| crystal | case | method | remark | average anion displacement during polarization switching, measured against the cations [Å] | average dynamical charge per anion along the switching path [e] |
|---|---|---|---|---|---|
| Lu-doped polar orthorhombic HfO2 (Pca2₁) with Lu on 6.25% of cation sites and charge-compensating vacancies on 1.56% of O sites | (001) film with εxx = εyy = 0% in the film plane, one Hf30Lu2O63 SQS supercell, homogeneous reversal via space group Pbcm, O atoms traversing the cation planes | r2SCAN+rVV10 | - | 0.700 | -2.03 |
| Nd-doped polar orthorhombic HfO2 (Pca2₁) with Nd on 6.25% of cation sites and charge-compensating vacancies on 1.56% of O sites | (111) film with εxx = εyy = +2% in the film plane, one Hf30Nd2O63 SQS supercell, homogeneous reversal via space group Pbcm, O atoms traversing the cation planes | r2SCAN+rVV10 | - | 0.749 | -2.04 |
| In-doped polar orthorhombic HfO2 (Pca2₁) with In on 6.25% of cation sites and charge-compensating vacancies on 1.56% of O sites | (001) epitaxial film, biaxial strain of +2%, alloy modelled by one Hf30In2O63 SQS, spatially uniform switching via a tetragonal structure | r2SCAN+rVV10 | the tetragonal structure is no minimum here, so the path may pass by others | 0.503 | -1.87 |
| Sc-doped polar orthorhombic HfO2 (Pca2₁) with Sc on 6.25% of cation sites and charge-compensating vacancies on 1.56% of O sites | (111) thin film, in-plane biaxial strain +2%, one Hf30Sc2O63 quasirandom supercell, homogeneous ferroelectric switching along the polar/spacer layer-exchange path | r2SCAN+rVV10 | - | 0.493 | -1.93 |